Computed values

Task: estimate the HSE03 result for gamma-MoC in P-6m2.
Answer: computed band-gap energy 0.00 eV
Measurements on MoC (NaCl type, Fm-3m) find a band gap of 0 eV (a metal, no gap).

Task: estimate the r2SCAN meta-GGA result for Sr₄TlV₃O₁₂ in #139.
Answer: magnetic moment per atom 0.10 μB/atom

Q: What does DFT (PBEsol) give for BaIrRhO₆ in #162 (remark: doubtful)?
A: The crystal density is 6.641 g/cc.

Task: estimate the G0W0+BSE result for C₂H₆N₁₀O₂ in #2 (at 3 GPa).
Answer: E_b (lowest direct exciton) 1.355 eV, photon energy of the first optically allowed exciton resonance 4.997 eV and n(589 nm) with excitonic effects 1.831

Task: estimate the PET-OMat-S (machine-learned potential) result for ordered Hg₀.₅Mg₀.₅S in #160.
Answer: volume per atom 24.9 Å^3/atom

Q: What does r2SCAN meta-GGA give for Cs₂HfO₃ in #63?
A: The volume per atom is 21.5 Å^3/atom.

Q: What does DFT (PBEsol) give for ordered LaZn₀.₂₅Cd₀.₅Hg₀.₂₅Si in #5 (at 6 GPa)?
A: The volume per atom is 22.1 Å^3/atom.

Q: What does r2SCAN meta-GGA give for Pb₃Sn₂S₃Te₂ in #160?
A: The m_e* is 0.14 m_e.

Q: What does HSE06 hybrid DFT give for Sc4P3Bi in Pm-3m?
A: The ΔE_f is -1.33 eV atom⁻¹.

Q: What does HSE06 hybrid DFT give for ScAgSe2 in P-3m1?
A: The computed band-gap energy is 1.58 eV.

Task: estimate the r2SCAN meta-GGA result for AuCu₂In₂ in #107.
Answer: ΔE_f 0.02 eV atom⁻¹

Q: What does HSE06 hybrid DFT give for Li₁₂As₂BiP in #44 (-1.2% [010] uniaxial strain)?
A: The computed band-gap energy is 0.87 eV.